Simulation summary

Hf5Ta2C7 (C2/m, #12), neutral v_C (site 1 of 4), 42-atom host supercell by HSE06 hybrid DFT → density of states within about 0.4 eV of the Fermi level 0.188 states/eV per atom
Ca2Pt4Ga3Al (P-4m2, #115), neutral v_Pt (site 3 of 3), 30-atom host supercell by HISS → density of states within about 0.4 eV of the Fermi level 0.348 states/eV per atom
W2RuAl5 (P4/mmm, #123), Ge_Al (next to 8 Al and 4 W), 1 of 20 replaced by DFT (PBEsol) → density of states within about 0.4 eV of the Fermi level 0.619 states/eV per atom
Ca2MnNi3As4 (C222, #21), Sc_Ca, 1 of 6 replaced by DFT (PBEsol) → density of states within about 0.4 eV of the Fermi level 0.505 states/eV per atom, spin polarisation near the Fermi level -3.04 %, net spin moment of the cell 10.15 μB, largest spin moment on one atom 3.218 μB
Mg2MnIr5B2 (P4/mbm), Ru substituting for Ir (4-fold site), 1 in 20 by r2SCAN meta-GGA (remark: not the ground state) → density of states within about 0.4 eV of the Fermi level 0.385 states/eV per atom, spin polarisation near the Fermi level 20.97 %, net spin moment of the cell 13.21 μB, largest spin moment on one atom 3.459 μB
ordered PdTe0.5Se1.5 (Pc, #7), neutral Se_Pd (next to 4 Se and 2 Te), 24-atom host supercell by HSE06 hybrid DFT → density of states within about 0.4 eV of the Fermi level 0.415 states/eV per atom
HfCoSi (Pnma, #62) by optPBE-vdW → density of states within about 0.4 eV of the Fermi level 0.709 states/eV per atom
Ti2Rh (I4/mmm), Nb substituting for Ti, 5.56% Nb by r²SCAN+rVV10 → density of states within about 0.4 eV of the Fermi level 0.544 states/eV per atom
Ti4NiC2 (Cmcm), Al substituting for Ni, 1 in 6 by r²SCAN+rVV10 → density of states within about 0.4 eV of the Fermi level 0.554 states/eV per atom
Ta2GaC MAX phase, Bi_Ta, 1 of 16 replaced by HISS → density of states within about 0.4 eV of the Fermi level 0.266 states/eV per atom
YB2C2 (I4/mcm, #140) by BEEF-vdW → density of states within about 0.4 eV of the Fermi level 0.179 states/eV per atom
Hf2Ti5N7 (R-3m, #166), P_N (site 4 of 4), doped with 4.76% phosphorus by DFT-LDA → density of states within about 0.4 eV of the Fermi level 0.397 states/eV per atom